Computed values

Calculations on the (110) face of Ru2IrSi3 (#123) (6.3 Å thick) with TM yield a WF of 4.9 eV.
Calculations on the (001) face of Sc2CrC2 (#12) (11.0 Å thick) with HSE06 hybrid DFT yield a WF of 3.2 eV.
Calculations on the (101) surface of SrNi4Ga2 (I4/mcm) (5.2 Å film) with HSE06 hybrid DFT yield a WF of 3.1 eV.
With TASK, we obtain for the (110) face of In3SnBi (#12) (8.3 Å thick) a WF of 3.7 eV.
With DFT (PBEsol), we obtain for the (110) surface of TaWMo (I4mm) (13.5 Å film) a WF of 4.7 eV.
With r2SCAN meta-GGA, we obtain for the (100) surface of Ni2AuCu (I-4m2) (7.3 Å film) (remark: doubtful) a WF of 4.8 eV.
Calculations on the (100) face of Ni5Zn2As (#139) (9.0 Å thick) with DFT-LDA yield a WF of 4.8 eV.
With r²SCAN+rVV10, we obtain for a neutral Se-on-As antisite in a sheet of MnAsSe4 (36-atom cell) a WF of 5.5 eV.
With r²SCAN+SOC, we obtain for the (001) face of TiAu2Zn2 (#63) (8.6 Å thick) a WF of 4.5 eV.
With DFT (PBEsol), we obtain for the (101) face of triuranium silicide (#140) (9.7 Å thick) a WF of 3.6 eV.
Calculations on the (010) face of Ag2SiTe3 (#44) (19.4 Å thick) with mBEEF yield a WF of 4.9 eV.
Calculations on the (311) surface of NbIr3 (Pm-3m) (7.0 Å film) with BLYP yield a WF of 4.0 eV.
Calculations on the (101) surface of Ti5AlPb2 (I4/mcm) (9.3 Å film) with r²SCAN+SOC yield a WF of 3.9 eV.
Calculations on a slab model of the (100) surface of ZrRu2Si2 (thickness: approx. 8 Å, indexing: ordered cell, substitution: Pd for outermost Ru) with rMS-RPBEl (remark: doubtful) yield a WF of 4.5 eV.
With r2SCAN meta-GGA, we obtain for the (010) surface of Au6Ag2In (C2/m) (6.3 Å film) a WF of 4.7 eV.
With BEEF-vdW, we obtain for a 2D sheet of Ta2W3S8Se2 (#8) (2 monolayers) a WF of 5.7 eV.
With HSE06 hybrid DFT, we obtain for the (100) face of Fe4Pt2Pd3 (#12) (4.0 Å thick) (remark: doubtful) a WF of 4.4 eV.
With r²SCAN+rVV10, we obtain for the (110) face of Sr2Ni3 (#64) (4.5 Å thick) a WF of 2.1 eV.
Calculations on a slab model of the (111) surface of La6In2N (thickness: approx. 12 Å, indexing: ordered cell) with HSE06 hybrid DFT yield a WF of 3.0 eV.
With DFT-LDA, we obtain for the (010) face of VCr (#65) (10.4 Å thick) a WF of 5.1 eV.
With r2SCAN meta-GGA, we obtain for the (101) surface of NbRh (P4/mmm) (6.8 Å film) a WF of 4.6 eV.
With DFT-LDA, we obtain for the (100) face of MoNi4 (#87) (8.5 Å thick) a WF of 5.0 eV.
Calculations on a (110) film of Ru3Ir2NiAl2 (about 8 Å thick (on the ordered crystal's own axes), with Ga for the outermost Al) with TASK yield a WF of 4.7 eV.
With TASK, we obtain for the (001) surface of Ta5Mo2 (C2/m) (21.5 Å film) a WF of 3.3 eV.